{"formula": "RuCoAl2", "sg": "No. 4", "case": "+3% (100) biaxial strain, out-of-plane dimension fixed", "xc": "DFT (PBEsol)", "mean density of states in a window of roughly ±0.2 eV centred on E_F [states/eV per atom]": 0.854}
{"formula": "HFeSe2", "sg": "No. 58", "case": "biaxial ε_∥ = +4.5%, (100) plane", "xc": "MACE-MPA-0 (machine-learned potential)", "volume per atom [A^3/atom]": 15.3}
{"formula": "Li4AgAlSn2", "sg": "No. 12", "xc": "DFT (PBEsol)", "mean density of states in a window of roughly ±0.2 eV centred on E_F [states/eV per atom]": 0.251}
{"formula": "CoAg3", "sg": "No. 25", "case": "+3% strain applied along the [100] axis", "xc": "SCAN", "computed VBM–CBM gap [eV]": 0.00}
{"formula": "HfSnS2Se2", "case": "atomically thin sheet", "xc": "DFT (PBEsol)", "E_vac − E_F [eV]": 6.14}
{"formula": "EuSrAsI", "sg": "No. 160", "case": "+6.75% [1-100]/[0001] shear strain", "xc": "r2SCAN meta-GGA", "maximum local spin moment [μ_B]": 6.554}
{"formula": "ordered InP0.5As0.5", "sg": "No. 156", "xc": "PBE0@PBE", "computed VBM–CBM gap [eV]": 1.38}
{"formula": "B2 TiPt", "xc": "SevenNet-l3i5 (machine-learned potential)", "remark": "without LO-TO splitting", "highest phonon wavenumber at q = 0 (without LO–TO splitting) [cm⁻¹]": 51}
{"formula": "MoWTe4", "sg": "P-6m2", "xc": "SCAN", "remark": "doubtful: it includes the strain energy of another functional's geometry", "ΔH_f [eV per atom]": -0.14}
{"formula": "Cd5HgTe6", "sg": "P3m1", "xc": "Stillinger-Weber (force field)", "elastic constant C44 [GPa]": 17.17}
{"formula": "ordered GeS0.5Se0.5", "sg": "No. 31", "case": "biaxial ε_∥ = -1.5%, (010) plane", "xc": "rev-vdW-DF2", "largest S–ligand distance in the first coordination shell [angstrom]": 2.478}
{"formula": "ordered In0.5Ga0.5As0.5Sb0.5", "sg": "No. 160", "case": "biaxial ε_∥ = +3%, (10-10) plane", "xc": "MACE-MPA-0 (machine-learned potential)", "volume per atom [A^3/atom]": 31.2}
{"formula": "Mg3Cd4SeTe6", "sg": "No. 8", "case": "+2% (001) biaxial strain, out-of-plane dimension fixed", "xc": "DFT (PBEsol)", "direction-averaged in-plane stress σ_ip (positive for tension) [GPa]": 1.659}
{"formula": "NbWS2Se2", "case": "atomically thin sheet, biaxially strained in plane by +1.5%", "xc": "SevenNet-0 (machine-learned potential)", "E_strain [meV/atom]": 5.184, "average in-plane stress (tensile positive) [N/m]": 1.681}
{"formula": "ordered Mg0.75Hg0.25F2", "sg": "No. 12", "xc": "SevenNet-l3i5 (machine-learned potential)", "Hill shear modulus [GPa]": 33.72, "polycrystalline Young's modulus (Hill) [GPa]": 88.53}
{"formula": "HfZrNbN3", "sg": "No. 156", "xc": "PBE+D3(BJ)-ATM+SOC", "ΔH_f [eV per atom]": -1.58}
{"formula": "4H-Ag", "sg": "P63/mmc", "case": "+0.75% uniaxial strain along [1-100]", "xc": "MACE-MPA-0 (machine-learned potential)", "remark": "without LO-TO splitting", "highest phonon wavenumber at q = 0 (without LO–TO splitting) [cm⁻¹]": 146}
{"formula": "Sc2Ni2N3Br3", "sg": "P-6m2", "xc": "PET-OMat-S (machine-learned potential)", "lowest zone-center optical phonon frequency (negative if imaginary) [cm⁻¹]": -193.3}
{"formula": "SnMgO2", "case": "sheet, -1% biaxial strain in its plane", "xc": "r2SCAN meta-GGA", "average electron effective mass [m0]": 0.67}
{"formula": "Pb2ZrSnO6", "sg": "R3m", "case": "+1.6% biaxial strain in the (0001) plane, other dimensions held", "xc": "MACE-MPA-0 (machine-learned potential)", "E_strain [meV/atom]": 6.838, "direction-averaged in-plane stress σ_ip (positive for tension) [GPa]": 4.448}
{"formula": "Mn2PtPdNi4", "sg": "No. 47", "xc": "MACE-MPA-0 (machine-learned potential)", "volume per atom [A^3/atom]": 12.8}
{"formula": "SrTi2ZrO6", "sg": "No. 123", "xc": "r2SCAN meta-GGA", "ΔH_f [eV per atom]": -3.09}
{"formula": "In5Ga2Sb7", "sg": "No. 160", "xc": "MACE-MPA-0 (machine-learned potential)", "B_0 [GPa]": 43}
{"formula": "Al3As2Sb", "sg": "No. 44", "case": "+2.4% strain applied along the [100] axis", "xc": "PET-MAD-S 1.6+D3(BJ) (machine-learned potential)", "volume per atom [A^3/atom]": 24.9}